Computed values

triclinic Pd2Pt2Al3Ge (P1) | MACE-MPA-0 (machine-learned potential) | formation energy per atom -0.84 eV per atom
wurtzite AlN (P63mc) | DFT (LDA) (remark: doubtful: it includes the strain energy of another functional's geometry) | formation energy per atom -1.78 eV per atom [lab value: formation enthalpy = -318 kJ/mol (hexagonal, 298.15 K)]